CaRbPO<sub>4</sub> (No. 11) / HSE06 hybrid DFT / theoretical band-gap energy 6.76 eV
Ba2ErBiO6 (C2/m) / r2SCAN meta-GGA / minimum bismuth–oxygen bond distance d<sub>min</sub> 2.10 Å / minimum erbium–oxygen bond distance d<sub>min</sub> 2.20 Å / minimum barium–oxygen bond distance d<sub>min</sub> 2.77 Å
Pd<sub>2</sub>ZrSc (No. 225) / r2SCAN meta-GGA / unscreened plasma frequency 5.34 eV / Fermi-surface rms average of v<sub>F</sub> 4.97 ×10⁵ m/s / electrical resistivity times electron MFP 9.06 ×10⁻¹⁶ Ω m²
NaFe<sub>2</sub>HP<sub>2</sub>O<sub>8</sub> (No. 2) / r2SCAN+U / electron effective mass m<sub>n</sub>* (density of states) 0.76 m_e / effective density of states for electrons at T = 300 K 1.6e+19 cm⁻³ / splitting between the lowest CB and the next like-spin CB 0.21 eV / separation between the spin-up and spin-down conduction band minima 0.13 eV / hole DOS effective mass 22 m_e / valence band effective density of states N<sub>v</sub> at 300 K 2.5e+21 cm⁻³